loss of one H atom from adsorbed CH3C(CH)CC(CH)CH3 to the Ru(10-11) surface, leaving CH3C(C)CC(CH)CH3* and H* by optB88-vdW//rev-vdW-DF2 (remark: not checked against measurements) => reaction energy (each species adsorbed separately) -0.24 eV
amorphous HfO2 film surface with an areal OH density of 6.7/nm², reaction O-H* + HfCp2Cl2 → O-Hf(C5H5)2Cl* + HCl (HfCp2Cl2 = dichlorobis(cyclopentadienyl)hafnium) at a full inhibitor layer of butanethiol (bound by BuSH + OH* → C4H9S* + H2O; 3.3 per nm²), 1.19 nm² of surface per supercell by r²SCAN+rVV10 (remark: not checked against measurements; a surface atom is drawn up, over an unknown barrier; one patch of a glass that a learned potential made) => reaction energy (from the separated reactants to the separated products) 1.32 eV
CH2CH* → C2H2* + H* on the Si-terminated CoSi2(111) surface by RPBE//rev-vdW-DF2 (remark: not checked against measurements) => reaction energy (each species adsorbed separately) -0.03 eV
the reaction CH2NH2* → CH2NH* + H* on Al-terminated Al3Ta(110) by r²SCAN+rVV10//rev-vdW-DF2 (remark: not checked against measurements) => reaction energy (each species adsorbed separately) 0.67 eV
CH3CH2CH2CH3* decomposition to CH3CH2CH2CH2* + H* on the Si termination of C49-TiSi2(021) in the a < c < b cell setting by rev-vdW-DF2 (remark: not checked against measurements) => reaction energy (each species adsorbed separately) -0.50 eV
4H-SiC(0001) surface with each outermost Si atom capped by a single H, reaction Si-H* + RuCp2 → Si-Ru(C5H5)* + CpH (RuCp2 = bis(cyclopentadienyl)ruthenium), 0.98 nm² of surface per supercell by optB88-vdW//r²SCAN+rVV10 (remark: not checked against measurements; on the hexagonally stacked one of this polytype's two terraces; the gaseous product is hardly bound there) => reaction energy (from the separated reactants to the adsorbed products) 1.96 eV
the reaction AlCpI* → Al(Cp)* + I* on Al/Rh-terminated RhAl(110) by rev-vdW-DF2 (remark: this method puts whole depositions too far uphill) => reaction energy (each species adsorbed separately) -0.58 eV
amorphous SiO2 film surface with an areal OH density of 4.1/nm², reaction [C2H3O2]* + Hf(OtBu)4 → OtBu* + [C2H3O2]Hf(OtBu)3 (Hf(OtBu)4 = tetrakis(tert-butoxo)hafnium) at a full inhibitor layer of acetic acid (bound by AcOH + OH* → C2H3O2* + H2O; 3.4 per nm²), 1.45 nm² of surface per supercell by r²SCAN+rVV10 (remark: not checked against measurements; one patch of a glass that a learned potential made; the slab has a lower form) => reaction energy (from the separated reactants to the adsorbed products) -1.27 eV, reaction energy (from the separated reactants to the separated products) -0.17 eV
CH2N* ⟶ CH2* + N* at the Si-terminated (011) facet of IrSi (lattice constants b < a < c) by r²SCAN+rVV10//rev-vdW-DF2 (remark: not checked against measurements) => reaction energy (each species adsorbed separately) 0.67 eV
reaction Rh(EtCp)* + H* → Rh* + EtCpH* on Rh(211), EtCpH: 1-ethylcyclopentadiene by optB88-vdW//rev-vdW-DF2 (remark: this method puts whole depositions too far uphill) => reaction energy (each species adsorbed separately) 0.34 eV
reaction CH2CHO* + O* → CHCHO* + OH* on the W(110) surface by optB88-vdW//rev-vdW-DF2 (remark: not checked against measurements) => reaction energy (each species adsorbed separately) 0.80 eV
fluorosilicate glass (SiOF) with 7% F (modelled as Si36F8O68), reaction Si-F + H2O → Si-OH + HF of one molecule with one Si-F bond, at one 1.58 Å bond picked for a low product, with the attacked Si bonded to 1 F and 3 O, and the leaving F to 1 Si by PBE0-D3(BJ) on r²SCAN+rVV10 geometries (remark: the same calculation in r2SCAN+rVV10 missed its lab check on reaction energies; the glass is a bond-switching model) => reaction energy (from the free gas and the empty glass, with the by-product removed to the gas, negative if favourable) 0.22 eV
the reaction Al(iPr-amd)(CH3)* → Al(iPr-amd)* + CH3* on Al-terminated θ-CuAl2(001), iPr-amd: N,N'-diisopropylacetamidinate by optB88-vdW//rev-vdW-DF2 (remark: this method puts whole depositions too far uphill) => reaction energy (each species adsorbed separately) 0.18 eV
Mo(110) bearing 5.4 terrace Cl per nm², etch step *MoCl4 + *Cl → MoCl5(g) (the Mo is an adatom, and takes Cl from the terrace), periodic surface cell, 1.12 nm² in area by RPBE//r²SCAN+rVV10 (remark: not checked against measurements; the open-shell product is less sure) => reaction energy (to the separated products) 2.95 eV, desorption energy of the gaseous product 3.10 eV, desorption energy of the gaseous product (from its lowest adsorbed form found) 3.61 eV
the reaction NiCl2* → NiCl* + Cl* on Al/Ni-terminated NiAl(110) by r²SCAN+rVV10//rev-vdW-DF2 (remark: this method puts whole depositions too far uphill) => reaction energy (each species adsorbed separately) 0.11 eV
otherwise adsorbate-free Si0.5Ge0.5(001) 2×1 surface, epitaxially strained to Si (−2.0%), reaction H* + H* → H2(g) (recombinative desorption) at neighbouring atoms of two dimers in one row (Ge-H and Ge-H), slab model with a 2.36 nm² lateral cell by HSE06-D3(BJ)//r²SCAN+rVV10 (remark: not checked against measurements; a state with two lone dangling bonds may have a lower, spin-polarized form; one random arrangement of the alloy) => reaction energy (to the separated products) 0.95 eV, reaction energy (to the adsorbed products, before desorption) 0.84 eV, desorption energy of the gaseous product 0.11 eV
Cu2O(100) model of the Cu native oxide, with 5.6 bridging OH sites per nm², reaction Ru(tmm)(CO)3 → Ru(tmm)(CO)2* + CO (Ru(tmm)(CO)3 = tricarbonyl(trimethylenemethane)ruthenium) at a full inhibitor layer of acetylacetone (enol) (bound by Hacac + OH* → C5H7O2* + H2O; 2.8 per nm²), 1.43 nm² of surface per supercell by r²SCAN+rVV10 (remark: not checked against measurements) => reaction energy (from the separated reactants to the adsorbed products) 2.24 eV, reaction energy (from the separated reactants to the separated products) 2.25 eV
a-Si3N4 slab terminated by NH2 (4.3 nm⁻²) and NH (4.3 nm⁻²), reaction [C2H3O2]* + Hf(MeCp)2Me(OMe) → Me* + [C2H3O2]Hf(MeCp)2(OMe) (Hf(MeCp)2Me(OMe) = methoxo(methyl)bis(methylcyclopentadienyl)hafnium) at a full inhibitor layer of acetic acid (bound by AcOH + NH2* → C2H3O2* + NH3; 4.3 per nm²), less one molecule per cell,, 1.16 nm² of surface per supercell by rev-vdW-DF2//r²SCAN+rVV10 (remark: not checked against measurements; its edge-sharing tetrahedra may be unusually reactive; one patch of a glass that a learned potential made; the slab has a lower form) => reaction energy (from the separated reactants to the adsorbed products) -1.42 eV, reaction energy (from the separated reactants to the separated products) -0.69 eV
decomposition of adsorbed SiFCH3 to adsorbed CH3 and adsorbed SiF on the Ir(111) surface by RPBE//rev-vdW-DF2 (remark: not checked against measurements) => reaction energy (each species adsorbed separately) 0.00 eV
clean GaN(10-10), with one Al atom in the nearest like top site that isn't bonded to the site, reaction NH3(g) → NH2* + H* (dissociative adsorption; NH2 goes to the Ga atom and H to the N atom) at two bonded surface atoms (bare Ga and bare N), 1.32 nm² cell by ωB97M-V//r²SCAN+rVV10 (remark: not checked against measurements) => reaction energy (from the separated reactants to the product) -2.18 eV
the reaction SiFN(CH3)2* → N(CH3)2* + SiF* on Si-terminated TaSi2(10-12) by optB88-vdW//rev-vdW-DF2 (remark: not checked against measurements) => reaction energy (each species adsorbed separately) -0.18 eV
reaction Ti(N(CH3)2)4* → Ti(CH3NCH2)(N(CH3)2)3* + H* on Si-terminated TiSi(210) (axes b < c < a) by optB88-vdW//rev-vdW-DF2 (remark: this method puts whole depositions too far uphill) => reaction energy (each species adsorbed separately) 0.19 eV
decomposition of adsorbed Al(CH3)2Cl to adsorbed Al(CH3)Cl and adsorbed CH3 on Al/Sc-terminated Al3Sc(111) by rev-vdW-DF2 (remark: this method puts whole depositions too far uphill) => reaction energy (each species adsorbed separately) -0.13 eV
*SiClN(C(CH3)(NCH3))(CH3) → *SiN(C(CH3)(NCH3))(CH3) + *Cl on CoSi(100) (Co/Si-term.) by r²SCAN+rVV10//rev-vdW-DF2 (remark: not checked against measurements; the slab's lower magnetic state isn't used) => reaction energy (each species adsorbed separately) 0.27 eV
amorphous TiO2 film surface with an areal OH density of 4.1/nm², reaction O-H* + Ru(tmm)(CO)3 → O-Ru(CO)3(tmm·H)* (Ru(tmm)(CO)3 = tricarbonyl(trimethylenemethane)ruthenium) at a full inhibitor layer of acetylacetone (enol) (bound by Hacac + OH* → C5H7O2* + H2O; 2.0 per nm²), 1.46 nm² of surface per supercell by ωB97M-V//r²SCAN+rVV10 (remark: not checked against measurements; one patch of a glass that a learned potential made) => reaction energy (from the separated reactants to the adsorbed products) -0.42 eV
Si(100)-(2×1), with one H on each dimer atom, etch step (*Si)SiBr3 → *SiBr + SiBr2(g) (SiBr2 leaving; once the site has reacted with 2 HBr), 1.18 nm² cell by HSE06-D3(BJ)//r²SCAN+rVV10 with a CCSD(T) cluster correction (remark: r2SCAN+rVV10 missed its lab check on desorption; may include the relief of strain in an etched pit) => reaction energy (to the separated products) 1.81 eV, desorption energy of the gaseous product 0.54 eV
InF3 surface with (01-12) orientation, ligand transfer F* + AlCl(CH3)2 → Cl* + AlF(CH3)2, which hands Cl to a top In atom (originally bonded to 6 F), periodic surface cell, 1.17 nm² in area by r²SCAN+rVV10 (remark: not checked against measurements; other bonds change too) => reaction energy (from the separated reactants to the separated products) -0.24 eV, reaction energy (from the separated reactants to the adsorbed products, before desorption) -2.98 eV, desorption energy of the gaseous product 2.73 eV
clean TiN(100) surface, reaction RuCp2 → C10H9Ru* + H* (by C-H scission, with the H going to the surface's N; RuCp2 = bis(cyclopentadienyl)ruthenium) at a full inhibitor layer of ethanol (bound by EtOH → C2H5O* + ½ H2; 6.7 per nm²), less one molecule per cell,, 1.78 nm² of surface per supercell by r²SCAN+rVV10 (remark: not checked against measurements) => reaction energy (from the separated reactants to the adsorbed products) 1.50 eV
amorphous Al2O3 film surface with an areal OH density of 7.2/nm², reaction AlMe3 → AlMe2* + Me* (AlMe3 = trimethylaluminium) at a full inhibitor layer of acetic acid (bound by AcOH + OH* → C2H3O2* + H2O; 5.4 per nm²), less one molecule per cell,, 1.11 nm² of surface per supercell by optB88-vdW//r²SCAN+rVV10 (remark: not checked against measurements; one patch of a glass that a learned potential made; other bonds change too; the reference layer relaxed to a lower form; the slab has a lower form) => reaction energy (from the separated reactants to the adsorbed products) 0.15 eV
step from cyclo[CH2CHCHCHCHCHCHCH]* and O* (initial state) to cyclo[CHCHCHCHCHCHCHCH]* and OH* (final state) on the Cu(111) facet by optB88-vdW//rev-vdW-DF2 (remark: not checked against measurements) => reaction energy (each species adsorbed separately) -0.65 eV
formation of Mo(NH2)Br3* and HBr* from Mo(HBr)(NH2)Br3* on the Mo/N-terminated (001) facet of β-phase Mo2N by optB88-vdW//rev-vdW-DF2 (remark: this method puts whole depositions too far uphill) => reaction energy (each species adsorbed separately) -0.17 eV
reaction (Cp)* → cyclo[CCHCHCHCH]* + H* on Ru/Si-terminated CsCl-type RuSi(110) by r²SCAN+rVV10//rev-vdW-DF2 (remark: not checked against measurements) => reaction energy (each species adsorbed separately) 0.33 eV